Formula & System & Theory & Remark & Result \\
\hline
a-GaZnO (Ga:Zn = 1:2) & O atom (of a hydroxyl; neighbours Zn at 1.96 Å (which has 4 O), Zn at 2.02 Å (4 O), Zn at 2.27 Å (4 O); H at 0.990 Å; 0.99 Å from the defect) at interstitial H (charge +1; as a hydroxyl; nearest metals Zn at 2.3 Å, Zn at 2.5 Å, Ga at 2.6 Å, Zn at 2.8 Å and Ga at 2.9 Å), spectrum broadened by 1 eV, photon energies calibrated using the experimental ZnO peak & r2SCAN with a full core hole & such values missed their lab check; a learned potential made the glass; includes a lasting rearrangement of the glass & onset of the O K-edge absorption (where the cross-section reaches 0.25 Mb) 533.54 eV; centroid of the O K-edge absorption (over 528 to 548 eV) 539.42 eV; peak energy of the O K-edge absorption (the only peak) 539.3 eV \\
amorphous HfO$_{2}$ initially with 6.7 OH per nm², after 6.7 per nm² of the OH were replaced with Cl & recoil ejection of HfCl4 from the surface, HfCl$_{4}$ kicked as a unit along the outward surface normal, shared ligands included, bound by 2 Hf-O and 4 Cl-Hf bonds, Hf 2.37 Å below the topmost atom, 1.19 nm² supercell, T = 0 K & PBEsol on r2SCAN geometries & not checked against measurements; a learned potential made the glass & frozen-atom removal energy (to take neutral HfCl4 far away with every atom frozen) 12.55 eV \\